Calculated properties

Task: estimate the WC result for TiCu3O4 [P2/m] (at 1.5 GPa).
Answer: DOS near EF (about ±0.2 eV) 0.149 states/eV per atom, DOS spin polarization near EF -35.67 % and highest spin magnetic moment among all atomic sites 0.522 Bohr magnetons

Task: estimate the LDA result for RuPdNi2Si2Ge2 [Pm, monoclinic].
Answer: DOS near EF (about ±0.2 eV) 0.277 states/eV per atom

Q: What does GGA-PBE give for PtSeTe [P3m1, trigonal] (+2.4% axial strain along [11-20] at fixed cross-section)?
A: The DOS near EF (about ±0.2 eV) is 0.314 states/eV per atom, the strain energy Es is 5.932 meV per atom and the uniaxial stress (tension positive) is 3.220 GPa.

Q: What does WC give for LiCdAuSn [F-43m, cubic] (in the unit cell of LiMgAuSn)?
A: The DOS near EF (about ±0.2 eV) is 0.237 states/eV per atom and the mean Fermi velocity ⟨vF⟩ is 10.41 10⁵ m/s.

Q: What does LDA give for CaAl2Pb2 [P-3m1, trigonal]?
A: The DOS near EF (about ±0.2 eV) is 0.203 states/eV per atom.

Task: estimate the GGA-PBE result for ZrNbF6 [Fm-3m, cubic] (biaxial ε∥ = +1.5%, (001) plane).
Answer: DOS near EF (about ±0.2 eV) 1.115 states/eV per atom, strain energy Es 6.585 meV per atom and ⟨σ∥⟩ (tension positive) 3.611 GPa

Task: estimate the r²SCAN result for Au [Fm-3m].
Answer: DOS near EF (about ±0.2 eV) 0.271 states/eV per atom, mean Fermi velocity ⟨vF⟩ 14.22 10⁵ m/s, G_Hill 18.80 GPa, modulus of elasticity (Hill average) 54.21 GPa, elastic constant C11 170.7 GPa and elastic constant C12 148.3 GPa
Experimentally, it has a shear modulus of 28 GPa (hard), a Young's modulus of 80 GPa (fcc, 293 K), a C11 of 191 GPa (cubic, single crystal, 298 K, adiabatic) and a C12 of 163.8 GPa (fcc, single crystal, 298 K, adiabatic).

Q: What does r²SCAN give for NiSi2 [I4/mmm, tetragonal]?
A: The DOS near EF (about ±0.2 eV) is 0.509 states/eV per atom and the mean Fermi velocity ⟨vF⟩ is 6.715 10⁵ m/s.

Task: estimate the GGA-PBE result for Hf3Ru2CoAs3 [Amm2] (+1.5% biaxial strain in the (001) plane, other dimensions held).
Answer: DOS near EF (about ±0.2 eV) 0.514 states/eV per atom, strain energy Es 8.963 meV per atom and ⟨σ∥⟩ (tension positive) 6.061 GPa

Task: estimate the LDA result for SnC6 [P6/mmm, hexagonal].
Answer: DOS near EF (about ±0.2 eV) 0.254 states/eV per atom

Task: estimate the RPBE result for an atomically thin sheet of ZrMoS4 (both in-plane lattice constants changed by +0.5%).
Answer: DOS near EF (about ±0.2 eV) 0.578 states/eV per atom

Task: estimate the SCC-DFTB (tight binding) result for Ag [Fm-3m, cubic] ([001] axis strained uniaxially by -2%).
Answer: DOS near EF (about ±0.2 eV) 0.337 states/eV per atom, mean Fermi velocity ⟨vF⟩ 11.68 10⁵ m/s, strain energy Es 0.452 meV per atom and uniaxial stress (tension positive) -0.410 GPa